Computed values

We ran DFT-r2SCAN on the (010) surface of CoAs (space group Pnma) (6.9 Å film) (remark: doubtful: it includes the strain energy of another functional's geometry) and found that its specific surface energy is 1.42 J/m².
We ran DFT (LDA) on the (010) Al2Cu surface (space group Cmmm, no. 65) (5.8 Å thick film) and found that its DOS near EF (about ±0.2 eV) is 0.362 states/eV per atom.
When Ge3Si (space group Imm2) is calculated with DFT-r2SCAN, the a-axis lattice constant is 3.954 angstrom, the lattice parameter b is 13.05 angstrom, the cell length c is 6.835 angstrom, the density ρ is 4.633 g/cc, the average nearest-neighbor distance ⟨dNN⟩ is 2.410 angstrom and the d_min (non-H atoms only) is 2.386 angstrom.
When scandium replacing molybdenum (Sc_Mo) in MoTiTe4 (space group P-6m2, no. 187) (substituted fraction x = 1/4) is calculated with rev-vdW-DF2, the DOS near EF (about ±0.4 eV) is 0.737 states/eV per atom.